Calculated properties

Within HSE06 ΔSCF, an O atom (bonded to 2 Si at 1.70 to 1.73 Å and 1 Zr at 2.31 Å; 3.8 Å from the defect's centre; 0.2 Å into the amorphous ZrO2 from the interface) at an O vacancy (charge +2; 3.1 Å into the amorphous SiO2 from the interface) in a stack of amorphous ZrO2 film on amorphous SiO2 (remark: atoms' shifts narrowly missed their lab check; one small model of the interface) is found to have an oxygen 1s binding energy minus its average over the interior of the amorphous ZrO2 lacking the defect of 2.68 eV.
Within HSE06 ΔSCF on r2SCAN+rVV10 geometries, a C atom (bonded to O and 2 C, and to O of the surface) of intact adsorbed acetylacetone (enol) on hydroxylated hexagonal La2O3(0001) with a surface OH concentration of 10.0 × 10¹⁴ cm⁻² (surface concentration Γ = 0.83 nm⁻²) (remark: its lab check passed, but had no case like this; one of several forms of this termination; the surface is metastable, as it has a lower form; at best metastable, as a reacted form is lower; a bond of the surface opens; a little less sure, as it converged slowly) is found to have a BE(C 1s) relative to E_vac of the surface prior to adsorption (single-line experimental calibration) of 291.38 eV.
A Ga atom (bonded to 5 O at 1.87 to 1.97 Å) in amorphous Ga-Zn oxide (Ga:Zn = 5:1) (defect-free, quenched sample 6) was studied in r²SCAN (remark: such values missed their lab check; a learned potential made the glass), where its ⁷¹Ga C_Q equals 12.2 MHz and its EFG asymmetry parameter η equals 0.51.
Within HSE06 ΔSCF on r2SCAN geometries, the C-Mg pair (C_i–Mg_Si) in 4H-CSi (4H polytype, charge -2, on the Si site with 4 C at 1.88 to 1.89 Å and the C site with 4 Si at 1.88 to 1.90 Å, atom: Mg with 5 C at 2.06 to 2.18 Å, part of the defect) (remark: such values missed their lab check, which had only other elements; the frozen core may make Mg's shifts 10 to 20% too large) is found to have a Mg 2p core-level shift with respect to Mg_Si in the -2 charge state of 0.47 eV.
The Si-C pair (SiAl–CO) in corundum (Al2O3) (charge 0, spin 1/2, about C1 symmetry, nucleus: O with 4 Al at 1.86 to 1.97 Å, 2.73 Å from the atom with the most spin) was studied in PBEsol on HSE06 geometries, where its ¹⁷O isotropic hyperfine coupling constant equals -25.9 MHz, its anisotropic part b of the ¹⁷O hyperfine interaction (A∥ = a_iso + 2b) equals -6.45 MHz, its ¹⁷O C_Q equals 2.20 MHz and its Voronoi spin population of the atom equals 0.045 electrons.
Within r2SCAN+rVV10, a surface Cu atom (bonded to 7 Cu, and to Si of the adsorbate; level with the adsorbate-free surface's top heavy atom; one of 2 alike) beside the adsorbed product of the step SiH2Cl2 → SiH2Cl* + Cl* on bare Cu(110) (coverage 0.93 per nm²) (remark: the product may have lower forms) is found to have a minimum Cu–Cu bond length of 2.45 angstrom, a Cu-Cu bond length (max) of 2.55 angstrom and a d(Cu–Si_ads) of 2.66 angstrom.
Mo incorporated on the Zr sublattice (MoZr) in orthorhombic O3PbZr was studied in DD-RSH-CAM (remark: this charge state isn't settled), where its d_min(Mo–O), q = +2 equals 1.75 angstrom, its molybdenum displacement from the lattice site in the +2 charge state equals 0.12 angstrom, its d_min(Mo–O), q = +1 equals 1.78 angstrom, its molybdenum displacement from the lattice site in the +1 charge state equals 0.09 angstrom, its d_min(Mo–O), q = 0 equals 1.95 angstrom and its molybdenum displacement from the lattice site in the 0 charge state equals 0.10 angstrom.
The Li-In pair (Li_i–In_Ge) in α-Ge (at the measured lattice, charge 0, atom: Ge with 3 Ge at 2.43 to 2.46 Å, 1 In at 2.60 Å and 1 Li at 2.85 Å, 2.6 Å from the defect) was studied in r²SCAN, where its ground-state q_Bader(Ge) equals -0.19 e and its shift in the QTAIM atomic charge of Ge from its value in the defect-free crystal equals -0.19 e.
Within PBEsol ΔSCF on r2SCAN+rVV10 geometries, a C atom (in C5H5; bonded to H and 2 C, and to W of the surface; C-C 1.47 to 1.49 Å, C-surface W 2.13 Å; one of 2 alike) of the adsorbed product of the step CoCp2 → Co(C5H5)* + C5H5* on adsorbate-free W(110) (surface concentration Γ = 0.88 nm⁻²) (remark: not checked against measurements; the product may have lower forms) is found to have an E_B(C 1s) + Φ(adsorbate-free surface) − E_B(C 1s of C bonded to 4 H in gas-phase CH4) of -2.10 eV.
IrF6_ad on the IrAl(110) facet terminated by both Al and Ir and already bearing H adatoms at an areal density of 7.8 nm⁻² (supercell area of 1.02 nm²) was studied in RPBE//rev-vdW-DF2 (remark: the same calculation in rev-vdW-DF2 missed its lab check on clean surfaces; the layer rearranges into a higher form than its reference, and a lower one may exist; an adsorbed state may be short-lived), where its ΔE_ads (negative for stable adsorption) equals -2.70 eV.
Within B3LYP-D4/C-PCM, the second transition state in the aqueous cleavage of the Si-Si bond of Si(SiH3)2(OH)-SiH3 (a cluster model of silicon) by water (6 further explicit waters, in pure water, associative path; at this point: H transfer) is found to have a Si–Si distance to the leaving group of 2.903 angstrom and an absolute value of the imaginary frequency of 545 cm-1.
aqueous [ScCl2(OH)(H2O)3] (distorted octahedral, singlet) was studied in B3LYP-D4/C-PCM with no outer waters, where its min. bond length (Sc-Cl) equals 2.453 angstrom, its d_max(Sc–Cl) equals 2.461 angstrom, its scandium–hydroxide bond length equals 1.937 angstrom, its minimum Sc–O(H2O) bond distance equals 2.235 angstrom and its longest Sc–O(aqua) distance equals 2.268 angstrom.